DFT results

compound; symmetry; system; theory; remark; result
hexagonal intermetallic NbCu2; P6/mmm; -; DFT (LDA); doubtful; electronic density of states near the Fermi level (within about 0.4 eV) 0.330 states/eV per atom
monoclinic tantalum niobium nitride Ta2Nb2N5; Cm; -; PET-MAD-S 1.6 (machine-learned potential); -; cell volume per atom 11.2 Å3/atom
anti-K2NiF4-type K4OBr2; -; Se_Br, 1 in 10; DFT-HSE06; -; "computed maximum gap around the Fermi energy 2.132 eV; computed HOMO-LUMO gap 0.000 eV; cell spin magnetic moment 1 μ_B; maximum site-projected spin moment 0.237 μ_B"
ZrTi3Mn2; P4/mmm; -; PET-OMat-S (machine-learned potential); -; "elastic constant C44 27.07 GPa; Poisson's ratio (Hill) 0.357; polycrystalline P-wave velocity 5.319 km s⁻¹; shear sound speed (polycrystalline) 2.508 km s⁻¹; Debye temperature from elastic constants 336.8 K"
orthorhombic tantalum tin selenide Ta2SnSe4; Imm2; (100) face, 3.4 Å film; DFT-r2SCAN; -; E_surf 0.79 J m-2
ScZr2P; Cmcm; -; MS-PBEl; -; electronic density of states near the Fermi level (within about 0.2 eV) 0.937 states/eV per atom
tetragonal potassium uranium oxide K2UO4; I4/mmm; (001) face, 6.6 Å film; r2SCAN+D3(BJ)-ATM; -; ionization potential 4.10 eV
orthorhombic Y2SSe2; Cmcm; Sb_S, 1 in 6; DFT-r2SCAN; -; "a 3.965 Å; unit cell dimension b 13.19 Å; unit-cell edge length c 9.683 Å; average distance from the dopant site to its 4 nearest neighbors 2.927 Å; relative variation of the volume per atom 2.363 %"
tetragonal SrGeN2; I-42d; neutral V_Sr, 32-atom cell, from the pure elements; DFT-PBEsol; doubtful; formation enthalpy 5.22 eV
monoclinic In3BiSb2S6; Cm; -; vdW-DF2; -; average electron effective mass 0.43 m_e
intermetallic AuCu5; -; (10-10) film, about 12 Å thick ({11-20} on the underlying hexagonal axes), with Zn for the outermost Cu; DFT-PBEsol; -; electronic density of states near the Fermi level (within about 0.2 eV) 0.379 states/eV per atom
orthorhombic Sr2OTe; Cmcm; (110) face, 12.2 Å film; HISS; doubtful: it includes the strain energy of another functional's geometry; E_surf 0.66 J m-2
monoclinic TiGeSi2O8; Pm; -; DFT-HSE06; -; "computed maximum gap around the Fermi energy 2.997 eV; computed HOMO-LUMO gap 2.997 eV"
monoclinic intermetallic ScTi7Mo2Al6; C2; -; DFT-PBEsol; -; computed bandgap energy 0.00 eV
hexagonal calcium copper antimonide CaCuSb; P63/mmc; (11-20) face, 6.6 Å film; DFT-HSE06; -; computed lowest direct bandgap 1.160 eV
monoclinic tungsten aluminum oxide WAlO4; C2/m; Ge_Al, 1 in 6; DFT-HSE06; -; "computed HOMO-LUMO gap 1.083 eV; maximum site-projected spin moment 0.244 μ_B"
orthorhombic silver aluminum oxide AgAlO2; Pna21; (100) face, 13.4 Å film; DFT-HSE06; -; ionization potential 6.06 eV
monoclinic intermetallic Ca3PbAg4Bi4; Cm; -; DFT-HSE06; -; computed bandgap energy 0.00 eV
cubic intermetallic YRhCd4; F-43m; -; DFT-r2SCAN; -; formation enthalpy -0.24 eV atom⁻¹
Hf2Ni12Si7; P-3; As substituting for Si (6-fold site), 1 in 14; r2SCAN+SOC; doubtful: it includes the strain energy of another functional's geometry; substitutional energy 0.41 eV
monoclinic intermetallic Ni2Cu; C2/c; (001) face, 10.1 Å film; DFT-HSE06; doubtful; work function 4.34 eV
half-Heusler ZrNiGe; F-43m; -; PBE0; -; bulk modulus B_0 154 GPa
tetragonal BaSr3Sb2O; I4mm; -; r2SCAN+D4; doubtful: it includes the strain energy of another functional's geometry; formation enthalpy -1.85 eV atom⁻¹
tetragonal ordered Hf0.6Ti0.4N; I4/mmm; (001) face, 11.0 Å film; HISS; -; electronic density of states near the Fermi level (within about 0.2 eV) 0.328 states/eV per atom
tetragonal intermetallic La6SnBi; P4/mmm; neutral Bi_La (next to 2 Bi, 8 La and 2 Sn), 32-atom cell, from the pure elements; DFT-HSE06; doubtful: it includes the strain energy of another functional's geometry; formation enthalpy -1.30 eV
hexagonal iron cobalt silicide FeCoSi; P-62m; (10-10) face, 15.2 Å film; DFT-HSE06; -; net magnetization 1.28 μB per atom
orthorhombic intermetallic Ca2MgNi2; Immm; (100) face, 6.2 Å film; DFT-HSE06; -; computed bandgap energy 0.00 eV
monoclinic yttrium scandium aluminum nitride Y3Sc4AlN8; P2; neutral V_Y (site 2 of 3), 32-atom cell; DFT-r2SCAN; doubtful: the moment doesn't fit the electron count, so bands are partly filled on this k-mesh; "cell spin magnetic moment 2.097 μ_B; maximum site-projected spin moment 0.245 μ_B"
hexagonal tantalum molybdenum carbide TaMo2C; P63/mmc; (11-20) face, 4.5 Å film; optB88-vdW; -; work function 4.03 eV
L1₂-ordered Pt3Ag; -; Zn_Pt, 1 in 24; DFT-HSE06; -; electronic density of states near the Fermi level (within about 0.4 eV) 0.535 states/eV per atom
hexagonal titanium silicide Ti5Si3; P63/mcm; C_Si, 1 in 12; DFT-r2SCAN; -; "a 7.384 Å; unit-cell edge length c 5.089 Å; average distance from the dopant site to its 11 nearest neighbors 2.637 Å; relative variation of the volume per atom -2.256 %"
RbAg2Cl3; Immm; -; DFT-r2SCAN; -; hole effective mass (harmonic mean over directions) 1.089 m_e